Task: estimate the r2SCAN+SOC result for BaMg₂Ge₂ (I4/mmm).
Answer: heat of formation -0.6 eV atom⁻¹

Task: estimate the HSE06 result for Rb₂MgSiSe₄ (I4̄2m).
Answer: calculated VBM–CBM gap 3.7 eV